Simulation summary

formula & system & theory & remark & charge state with the lowest formation energy at every Fermi level in the GaN gap [e] \\
\hline
•N≡Si2Ga dangling bond with the N replaced by O, near the interface of Si$_{3}$N$_{4}$ on polar-face GaN & Ga-face (0001) GaN/a-Si$_{3}$N$_{4}$ interface 1, 1.3 Å into the Si$_{3}$N$_{4}$ & hybrid DFT (HSE06) & one site in one model; shallow levels aren't counted & 0.00 \\